DFT results

r2SCAN+rVV10 gives the hydroxylated (0001) surface of wurtzite ZnO, bearing 5.6 bridging OH per nm², after uptake of 3.7 HCl per nm² (1.08 nm² cell) (remark: a rebuilt layer, which a real surface needn't reach; the polar slab has an unscreened field) a slab VBM vs. vacuum of -6.60 eV and a conduction band minimum of the slab relative to vacuum of -4.86 eV.

r2SCAN predicts that the 10 O atoms (those within 4 Å of the defect) at an O vacancy (charge 0; the missing O was bonded to 3 In; nearest metals In at 1.9 Å, In at 2.1 Å, In at 2.4 Å, Ga at 3.3 Å and Ga at 3.6 Å) in low-density amorphous InGaZnO₄ (4.75 g/cm³) (remark: not checked against measurements; a learned potential made the glass) has a mean O 1s ΔBE (initial state, same atoms, defective minus defect-free) of 0.13 eV.

PBEsol gives the hop of a host Ni atom into an adjacent Ni vacancy in Al₃Ni₂ in P3̄m1 (2.72 Å jump with fractional vector 0.33, 0.67, -0.29) (remark: not checked against measurements) an activation barrier for the jump of 2.65 eV.

r2SCAN gives the O–vacancy complex in Pt in Fm3̄m (vacancies in equilibrium, under 1 bar of O2, if no compound forms) (remark: not checked against measurements; run without spin, though r2SCAN would give the crystal moments) a log10 of the oxygen solubility (atoms per host atom) at 100 °C of -18.4, a log10 of the oxygen solubility (atoms per host atom) at 400 °C of -11.9 and a log10 of the oxygen solubility (atoms per host atom) at 800 °C of -8.8.

RPBE//rev-vdW-DF2 gives the reaction Al(acac)(CH3)* → Al(CH3)* + acac* on Al-terminated θ-CuAl2(001) (acac: acetylacetonate) (remark: this method puts whole depositions too far uphill; the surface itself rearranges) an energy of reaction with all species adsorbed separately of 0.49 eV.

DLPNO-CCSD(T)/CBS//B3LYP-D4 plus ωB97M-V/SMD solvation predicts that HF-mediated Si–Sn bond scission in the SiGeSn model cluster SiH₃-SnH₃ in water (3 further explicit waters, etchant at 1 mol/L, associative path) (remark: this method missed its lab check; the change with temperature is unreliable; rough, as its top isn't a saddle) has a log₁₀(k_TST/s⁻¹) per bond (80 °C, [etchant] = 1 M) of -0.6.

optB88-vdW//rev-vdW-DF2 predicts that chlorine transfer from adsorbed SiBrCl₂ to the Si-terminated (101̄1) surface of hexagonal MoSi₂ to form adsorbed SiBrCl (remark: not checked against measurements) has an energy of reaction with all species adsorbed separately of -0.82 eV.

transition-state theory on CCSD(T)//PBE0-D3(BJ) predicts that the gas-phase reaction BH2(nPr) → BH + C3H8 (remark: not checked against measurements) has a log10 of the high-pressure-limit rate constant in s⁻¹ at 200 °C of -29.1, a log10 of the high-pressure-limit rate constant in s⁻¹ at 300 °C of -21.7 and a log10 of the high-pressure-limit rate constant in s⁻¹ at 400 °C of -16.4.

transition-state theory on RPBE//r2SCAN+rVV10 predicts that the etch step F2(g) → F (on a further Si) + F (on its neighbour Ge and a further Si), with the surface's Ge-Si parted (the first reaction of F2 near the Si-Ge dimer bond of (*Ge)2(*GeF)SiF; Ge in place of three of the site's Si neighbours) on Si(100)-(2×1) slab fully F-capped at the dimers, one F per dimer atom (1.18 nm² cell) (remark: r2SCAN+rVV10 missed its lab check on barriers; another bond may react more easily) has a log10 of the reaction rate per free site (s⁻¹) from the gas at 1 Torr and 25 °C of -3.2, a log10 of the reaction rate per free site (s⁻¹) from the gas at 1 Torr and 250 °C of -0.4 and a log10 of the reaction rate per free site (s⁻¹) from the gas at 1 Torr and 600 °C of 1.2.

PBEsol gives the oxygen interstitial in an orthorhombic Hf₀.₅Zr₀.₅O₂ capacitor with W(001) electrodes (1.6 Å from the electrode's outer plane at interface 2, 7.5×10¹³ per cm²) (remark: one site in one model; not checked against measurements) a defect formation energy at the electrode Fermi level, referenced to O₂ molecules of -4.84 eV.

ωB97M(2)//PBE0-D3(BJ) predicts that the gas-phase reaction Mo(acac)3 + NH3 → Mo(NH2)(acac)2 + Hacac (acac: acetylacetonato) (remark: not checked against measurements; the saddle lies below the separated products; the barrier from the reactants' complex may be much higher) has a H_TS − ΣH(separated reactants) at 298 K, one step of 136.6 kJ mol⁻¹.

r2SCAN gives an O atom (bonded to 2 In and 2 Zn; 2.90 Å from the defect) at an O vacancy (charge +2; the missing O was bonded to 2 In and 2 Zn; nearest metals In at 1.6 Å, Zn at 2.8 Å, In at 2.8 Å, Zn at 3.2 Å and Zn at 3.2 Å) in a-In-Zn-O (cation ratio In:Zn = 1:3) (remark: not checked against measurements; a learned potential made the glass; includes a lasting rearrangement of the glass; without the cell's charged background, about 0.2 eV higher per unit of positive charge; with the core hole its sign may differ) an initial-state contribution to the O 1s binding energy shift from the average over O atoms in the defect-free film of 0.33 eV and a defect-induced initial-state shift in the O 1s binding energy of the same atom of 0.29 eV.